Computed values

Task: estimate the DFT (r2SCAN) result for a Zn atom (bonded to 4 O; 3.93 Å from the defect) at an O vacancy (charge 0; the missing O was bonded to 1 In and 3 Zn; nearest metals In at 1.5 Å, Zn at 2.0 Å, Zn at 2.1 Å, Zn at 2.2 Å and Ga at 3.9 Å) in InGaZnO4 in the amorphous phase (remark: such values missed their lab check; a learned potential made the glass).
Answer: ⁶⁷Zn quadrupole coupling constant (C_Q) 14.9 MHz and η (EFG) 0.75

Q: What does r2SCAN+rVV10 give for the etch step (*O)Si(CH3)3 + SF4(g) → (*O)SiF(CH3)2 + CH3(SF3)(g) (SF4 replacing CH3) on α-cristobalite SiO2(101) with mixed OSiMe3/OH termination (2.4 and 2.4 nm⁻², respectively) (1.63 nm² cell)?
A: The Si-F separation at the saddle point (bond formed in the reaction) is 1.85 angstrom, the C-S separation at the saddle point (bond formed in the reaction) is 2.24 angstrom, the fluorine-sulfur distance in the transition-state geometry, for the bond that breaks is 2.13 angstrom, the silicon-carbon distance in the transition-state geometry, for the bond that breaks is 2.22 angstrom and the lower bound for the TS imaginary mode (magnitude) is 299 cm^-1.